{"compound": "3C-SiC", "space_group": "F-43m", "system": "-0.5% biaxial strain in the (001) plane", "method": "PBEsol", "calculated E_g [eV]": 1.18, "measured": "unstrained SiC (3C, zincblende, F-43m): band gap 2.4 eV (298 K)"}
{"compound": "WMo7", "space_group": "P2/m", "system": "+1.2% biaxial strain in the (100) plane", "method": "LDA", "calculated E_g [eV]": 0.00}